First-principles data

We ran r2SCAN+rVV10 on Cu8Na3Se8 (space group #166) and found that its formation energy from the elements is -0.47 eV per atom.

We ran r2SCAN+rVV10 on Ga2EuO4 (space group #20) and found that its formation energy from the elements is -2.40 eV per atom.

We ran r2SCAN+D4 on SiH2S (space group #12) and found that its formation energy from the elements is -0.28 eV per atom.

We ran r2SCAN+U on Ni3Mg2F12 (space group #148) and found that its formation energy from the elements is -2.61 eV per atom.